Task: estimate the LDA result for B6AsSb5 (No. 156).
Answer: volume 16.9 Å³/atom

Task: estimate the rigid-ion Morse (force field) result for Ba3ZrSn2O9 (Cmmm) (-2.25% biaxial strain in the (001) plane, other dimensions held).
Answer: energy relative to the unstrained cell 19.28 meV/atom and mean in-plane stress, positive in tension -10.25 GPa

Q: What does SevenNet-0 (machine-learned potential) give for MnZn4S5 (P3m1) (P3m1 order with 20% unlike pairs)?
A: The volume is 20.6 Å³/atom.

Q: What does HSE06 give for MnSbS3 (No. 148) (-2.4% biaxial strain in the (0001) plane, other dimensions held)?
A: The calculated band gap is 0.48 eV.